DFT results

Crystal  Symmetry  Theory  Remark  Result
Hf$_4$CO  I4$_1$md, #109  r2SCAN  -  intraband plasma frequency 2.91 eV; v$_F$,rms 4.29 ×10⁵ m/s; resistivity–mean free path product (ρλ) 26.9 ×10⁻¹⁶ Ω m²; minimum plasma frequency 2.52 eV; highest plasma frequency ω$_p$ in any direction 3.56 eV; figure of merit ρλ along the optimal transport axis 17.7 ×10⁻¹⁶ Ω m²
ScHf$_2$Pd$_3$  Imma, #74  r2SCAN  -  intraband plasma frequency 3.94 eV; v$_F$,rms 3.72 ×10⁵ m/s; resistivity–mean free path product (ρλ) 12.8 ×10⁻¹⁶ Ω m²; minimum plasma frequency 3.44 eV; highest plasma frequency ω$_p$ in any direction 4.49 eV; figure of merit ρλ along the optimal transport axis 9.83 ×10⁻¹⁶ Ω m²
Ni$_{14}$PtZn  Amm2, #38  r2SCAN  -  avg. Bader vol. (Ni) 10.7 Å3; avg. Bader vol. (Pt) 16.3 Å3; avg. Bader vol. (Zn) 10.0 Å3
LaCeMo$_2$O$_8$  I$\bar{4}$, #82  r²SCAN+U  -  mean Bader charge on lanthanum atoms 2.25 e; mean Bader charge on cerium atoms 2.24 e; mean Bader charge on molybdenum atoms 2.54 e; mean Bader charge on oxygen atoms -1.20 e
Cs$_2$K$_2$PuO$_6$  C2/m, #12  r2SCAN  -  band gap E$_g$ neglecting spin-orbit coupling (r2SCAN) 0.77 eV
Nb$_3$P$_2$  Pnma, #62  r2SCAN  -  N(E$_F$) 0.52 per eV per atom
SrRuIn$_4$  Pmma, #51  r2SCAN  metallic, and in good metals electrons carry most of the heat  bulk-to-shear modulus ratio 2.12; longitudinal elastic wave velocity (v$_l$) 3.66 km/s; transverse speed of sound 1.97 km/s; average speed of sound 2.20 km/s; T$_D$ 226 K; minimum lattice thermal conductivity κ$_{min}$ 0.50 W/(m K)
Cs$_2$PuO$_2$Cl$_4$  C2/m, #12  r²SCAN+U  -  absolute difference between majority- and minority-spin VBM energies 0.23 eV; fully spin-polarised energy range at the bottom of the conduction band 0.32 eV